With transition-state theory on HSE06-D3(BJ)//r2SCAN+rVV10, we obtain for the etch step (*N)2(*NH)Si(OH) + HF(g) + H2O(g) → (*N)2SiF(OH)···*NH2 + H2O(g) (HF adding across the Si-N back bond (to *NH), with H2O as the proton's relay) on β-Si3N4(0001) with 6.0 NH2 and 6.0 NH per nm² (1.50 nm² cell) (remark: r2SCAN+rVV10 missed its lab check on barriers; a proton is already shared or passed in the adsorbed state; the products lie above the transition state) a log10 of the rate constant in s⁻¹ for reaction from the adsorbed state at 25 °C of -9.3, a log10 of the rate constant in s⁻¹ for reaction from the adsorbed state at 250 °C of -0.3 and a log10 of the rate constant in s⁻¹ for reaction from the adsorbed state at 600 °C of 4.5.
With r2SCAN, we obtain for an interstitial Ir atom (Ir_i) in Ti2CN [I4_1/amd] (an ordered alloy) a QTAIM atomic charge q(Ir) of -0.10 e, a local magnetic moment on Ir of 0 μB, a trace of the relaxation volume tensor of 27.0 Å³, a shortest Ir-N interatomic distance of 1.94 Å, a shortest Ir-C interatomic distance of 1.94 Å and a shortest Ir-Ti interatomic distance of 2.11 Å.
With harmonic transition-state theory on optB88-vdW//rev-vdW-DF2, we obtain for SiH4* + Cl* → SiH3* + HCl* over Ir(111) at an Cl precoverage of 7.8 per nm² (1.03 nm² cell) (remark: the same calculation in rev-vdW-DF2 missed its lab check on clean surfaces' barriers; a bond is so stretched that an adsorbate may be little more than its pieces; the layer rearranges into a higher form than its reference, and a lower one may exist; an adsorbed state may be short-lived; the search may have missed a lower arrangement of the layer; only an estimate, as no saddle converged) a common logarithm of the rate constant of the back reaction in s⁻¹ per site, at 300 °C and unit coverages of 4.7.
Calculations on an O atom (bonded to 4 Zn at 1.91 to 2.08 Å) in amorphous oxide of Ga and Zn in the atomic ratio 1:2 (defect-free, quenched sample 4) with r2SCAN (remark: such values missed their lab check; a learned potential made the glass) yield a ¹⁷O QCC (C_Q) of -2.41 MHz and an EFG tensor asymmetry of 0.30.